I atom transfer from adsorbed SiI₂OCH₃ to the Si-terminated TaSi₂(101̄2) surface, leaving SiIOCH₃* by harmonic transition-state theory on r2SCAN+rVV10//rev-vdW-DF2 (remark: the same calculation in rev-vdW-DF2 missed its lab check on barriers) -> log10 of the forward rate coefficient in s⁻¹ at 200 °C 9.7, log10 of the forward rate coefficient in s⁻¹ at 300 °C 10.1, log10 of the forward rate coefficient in s⁻¹ at 400 °C 10.4
bare anatase TiO₂(101) slab, etch step *Ti + *OH + HBr(g) → *Ti-Br + H2O(g) (HBr turning OH into H2O; once the site has reacted with 1 HBr), 1.16 nm² cell by r2SCAN+rVV10 -> highest occupied level of the slab relative to the vacuum level before reaction -7.30 eV, lowest unoccupied level of the slab relative to the vacuum level before reaction -5.30 eV, μ_⊥(TS) − μ_⊥(initial surface) per cell, positive toward the vacuum -0.09 e Å
an isolated pair of neutral Co and As atoms, lowest electronic state found, head-on collision, by centre-of-mass energy by scalar-relativistic r2SCAN (remark: not checked against measurements) -> distance of closest approach at 300 eV 0.782 angstrom, distance of closest approach at 1000 eV 0.555 angstrom, distance of closest approach at 3000 eV 0.3894 angstrom
RuCp2 adsorbed on bare β-Si3N4(0001), coverage 0.67 per nm², intact by HSE06-D3//r2SCAN+rVV10 (remark: not checked against measurements; partly dissociated, with a bond stretched by over 18%; the surface is metastable, as it has a lower form) -> electronic adsorption energy ΔE_ads, exothermic negative -2.76 eV
gaseous WF6(PMe3)⁻, doublet, in loosely held pieces, anion of: hexafluoro(trimethylphosphine)tungsten by ωB97X-D3(BJ) -> ZPVE 3.418 eV
Pt [Fm-3m], As on Pt's site at the intrinsic stacking fault on (111) by PBEsol on r2SCAN geometries (remark: not checked against measurements; a lower structure may be missing; may be too low, as whole planes slid) -> segregation energy at the site closest to the fault plane (negative = bound) -0.499 eV
LiIrGa2 [Fm-3m] by r2SCAN+SOC (remark: not checked against measurements) -> A_FS (sum of spin-up and spin-down) 35.2 Å⁻², v_F (Fermi-surface average) 8.99 ×10⁵ m/s, electronic density of states at the Fermi energy, N(E_F) 0.361 states/(eV atom)
ZnGaInO₄ [P2/m], Zn(Ga)-Sn(Ga) complex, Ga and Zn ordered in rows, charge 0, atom: Zn with 5 O at 1.97 to 2.38 Å, part of the defect by r2SCAN -> net Bader charge on Zn in the ground state 1.33 e, Δq_Bader(Zn) relative to the pristine bulk 0.00 e